Simulation summary

- glassy HfF4, reaction Hf(NMe2)2* + 2 F* → Hf vacancy + HfF2(NMe2)2(g) at a top Hf atom (originally bonded to 6 F), A = 1.39 nm² per surface cell: rev-vdW-DF2//r2SCAN+rVV10 (remark: not checked against measurements; one site of one small amorphous model) desorption energy of the volatile etch product 2.47 eV
- hydroxylated m-ZrO2(-111) surface (4.5 bridging OH/nm²), reaction C4H10O3P* + H2O → BuPO3H2 + OH* at a full inhibitor layer of butylphosphonic acid (bound by BuPO3H2 + OH* → PC4H10O3* + H2O; 4.5 per nm²), slab cell with a surface area of 1.33 nm²: r2SCAN+rVV10 (remark: this method missed its lab check on layers' densities and losses; other bonds change too; the reference surface relaxed to a lower form) overall reaction energy, separated reactants to separated products 1.90 eV, gaseous product desorption energy 1.58 eV
- underdense amorphous InGaZnO4 of density 5.53 g/cm³, O atom (bonded to 1 In and 3 Zn; 3.02 Å from the defect) at interstitial H (charge -1; as H on metal; nearest metals Ga at 1.6 Å, In at 2.5 Å, In at 2.5 Å, Zn at 2.6 Å and Ga at 2.6 Å): r²SCAN (remark: not checked against measurements; a learned potential made the glass; usually not the lowest form at this charge; without the cell's charged background, about 0.2 eV higher per unit of positive charge; with the core hole its sign may differ) initial-state O 1s core-level shift (CLS) from the mean O binding energy in the defect-free film 0.54 eV, change in the atom's initial-state O 1s binding energy on introducing the defect -0.02 eV
- Si0.5Ge0.5(100)-(2×1) surface, each dimer atom capped by one H, etch step (*Ge)2(*SiH)GeF + HF(g) → (*Ge)(*SiH)GeF2 + *GeH (HF breaking the Ge-Ge back bond), A = 1.22 nm² per surface cell: r2SCAN+rVV10 (remark: this method missed its lab check on barriers; one random arrangement of the alloy) activation barrier relative to the adsorbed state 1.70 eV, apparent activation barrier relative to the separated reactants 1.15 eV, barrier height for the reverse reaction 1.22 eV
- beta-V2H in C2/m, structure optimized with r2SCAN, axes chosen so that c > a > b: LAK + Boltzmann transport with a constant mean free path (remark: not checked against measurements; the lattice has imaginary phonons at 295 K in one or more functionals) transverse ordinary magnetoresistance Δρ/ρ0 (three-axis mean, B × mean free path = 100 T·nm) 0.59 %, transverse ordinary magnetoresistance Δρ/ρ0 (three-axis mean, B × mean free path = 1000 T·nm) 20 %, longitudinal Lorentz-force magnetoresistance Δρ/ρ0 (three-axis mean, B × mean free path = 100 T nm) 0.31 %, longitudinal Lorentz-force magnetoresistance Δρ/ρ0 (three-axis mean, B × mean free path = 1000 T nm) 11 %
- single Zn adatom on free-standing monolayer h-BN with a six-atom ring vacancy, initial adsorption site, periodic layer of 66 atoms per supercell: HSE06+rVV10 on r2SCAN+rVV10 geometries E_HOMO − E_vac (atom side) -5.09 eV, E_LUMO vs. vacuum level on the side with the atom -3.07 eV
- fluorine-terminated rutile SnO2(110) slab (4.7 on-top and 4.7 bridge-site F per nm²) that has adsorbed 3.1 HF per nm², removal of one surface atom as H2O(g), A = 1.29 nm² per surface cell: HSE06//r2SCAN+rVV10 (remark: not checked against measurements; a rebuilt layer, which a real surface needn't reach; an upper bound; sensitive to the slab's thickness) energy required for removal at the least strongly held site found, any ligands being taken from the surface 1.99 eV
- bare Si(001)-2×1, band of the umbrella of SiH3 bonded to Sn (one mode per cell) at the reacting site after the step SiH4(g) → SiH3* + H* (at the two atoms of one dimer (bare Si and bare Sn)), A_cell = 2.4 nm²: PBEsol (remark: not checked against measurements; the product may have lower forms) surface-normal component of the infrared intensity per cell 140 km/mol